Crystal & Space group & Case & Method & Remark & Result \\
\hline
Sn$_{2}$GeS$_{3}$Se$_{3}$ & P31m, no. 157 & - & r2SCAN+D3(BJ)-ATM & doubtful & hole conductivity effective mass (directional harmonic mean) 0.623 mₑ \\
In2GaAlO6 & P-6m2 & - & GGA-PBEsol & - & Hill shear modulus 83.27 GPa; Young's modulus E in the Hill approximation 218.2 GPa; elastic stiffness constant C$_{11}$ 289.3 GPa; elastic stiffness constant C$_{12}$ 152.5 GPa \\
Rh$_{3}$Co$_{4}$Ru$_{5}$ & C2, no. 5 & - & LAK & - & electronic density of states near the Fermi level (within about 0.4 eV) 0.941 states/eV per atom; spin polarisation near the Fermi level -5.02 %; maximum local spin moment 2.021 μ_B \\
CsRbSnI6 & F-43m & Al substituting for Sn, 1 in 4 & DFT-LDA & doubtful: it includes the strain energy of another functional's geometry & substitutional energy -0.7 eV \\